First-principles data

r2SCAN+rVV10 predicts that ordered YTe₀.₂₅Se₀.₇₅ (space group P6₃/mmc) has a states at Fermi level with spin-orbit coupling of 0.37 per eV per atom.
r2SCAN meta-GGA gives Ni₂RhIr (space group I4̄m2) a states at Fermi level with spin-orbit coupling of 1.18 per eV per atom and a cohesive energy with spin-orbit coupling of 5.19 eV/atom.